Formula & Space group & Theory & Volume [Å³ per atom] \\
\hline
Hf$_{4}$AlC$_{2}$ & Cmcm, #63 & r²SCAN+rVV10 & 16 \\
GdBiTe$_{3}$ & R3m, #160 & r2SCAN & 36 \\